(001)-stacked superlattice of perovskite-structured SrTiO3 and SrZrO3, 2 and 2 cation planes in turn, stress-free, space group Pmc21 by HSE06 on r2SCAN+rVV10 geometries (remark: not checked against measurements) -> calculated band gap 4.3 eV
polar orthorhombic (Pca21) HfO2 with Y on 6.25% of the cation sites and V on 6.25% of the cation sites, fully relaxed, single Hf28Y2V2O64 SQS by HSE06 hybrid DFT (remark: not checked against measurements) -> calculated band gap (counting any defect levels) 3.5 eV
SrO in the rock-salt structure with Ba occupying 2 of the 16 Sr sites in the cell, one quasi-random cell, stress-free, space group Fmmm by HSE06 on r2SCAN+rVV10 geometries (remark: not checked against measurements) -> calculated band gap 4.4 eV
ZrO2 in the tetragonal P42/nmc phase with 1.56% anion-site C substitution and compensating vacancies on 1.56% of the O sites, variable-cell relaxation to zero stress, Zr32CO62 supercell by HSE06 on r2SCAN+rVV10 geometries (remark: not checked against measurements) -> calculated band gap (counting any defect levels) 3.9 eV
bilayer of GaSe-type GaInS2 (S-Ga-In-S from the bottom) on GaSe in AbbA BccB stacking, site order bottom to top, uppercase = anion, coherently strained layers by optB86b-vdW (remark: not checked against measurements) -> calculated band gap 1.3 eV
layered hexagonal (held flat) GaN with Be on 16.7% of the cation sites and Si on 16.7% of the cation sites, stress-free, one quasi-random Ga32Be8Si8N48 cell by DFT (PBEsol) (remark: the same calculation in HSE06 missed its lab check) -> calculated band gap (counting any defect levels) 1.6 eV
monoclinic HfO2:S (P21/c, S on 3.12% of anion sites), variable-cell relaxation to zero stress, Hf32O62S2 supercell by r2SCAN meta-GGA (remark: not checked against measurements) -> calculated band gap (counting any defect levels) 3.2 eV
wurtzite-structure GaN containing 8.33 at.% calcium and 8.33 at.% silicon relative to total cations, (0001) layer, -2% biaxial strain, one quasi-random Ga40Ca4Si4N48 structure, lowest polarization-inversion path found with no constraint on the path, 48 formula units by HSE06 on r2SCAN+rVV10 geometries -> calculated band gap (at the transition state) 3.0 eV